Calculated properties

r2SCAN meta-GGA predicts that decohesion between adjacent (311) planes in cubic platinum (Pt) in Fm-3m, no. 225 (cut across the 1.19 Å interlayer gap) (remark: a lower, probably false magnetic state was set aside) has a bonds cut per unit area of the cleavage plane of 54.4 per nm² and a longitudinal stiffness coefficient C_nnnn along the plane normal n of 333 GPa.

r2SCAN meta-GGA gives decohesion between adjacent (111) planes in cubic strontium titanate (SrTiO3) in Pm-3m, no. 221 (cubic perovskite, a cut that splits one atomic plane's atoms between the two sides, O outermost on one side and Sr and O on the other) (remark: in r2SCAN the structure is unstable, or nearly so, even before it's strained; this cut was chosen for its relaxed work, and a flat one may break fewer bonds) a bonds cut per unit area of the cleavage plane of 41.6 per nm².